{"formula": "Ba3Zn2In3", "sg": "Cmcm", "xc": "r²SCAN", "mean Bader charge (Ba) [e]": 1.13, "mean Bader charge (Zn) [e]": -0.50, "mean Bader charge (In) [e]": -0.80}